When a pair made of Hf-site Ba and a Li interstitial (Ba_{Hf}–Liᵢ) in monoclinic hafnia (spin-1/2 center with charge 0 and roughly C1 symmetry) is calculated with PBEsol on HSE06 geometries (remark: this charge is never the stable one), the integrated spin density summed over all Ba sites is 0.02 electrons, the integrated spin density summed over all Hf sites is -0.01 electrons, the integrated spin density summed over all Li sites is 0.00 electrons and the integrated spin density summed over all O sites is 1.00 electrons.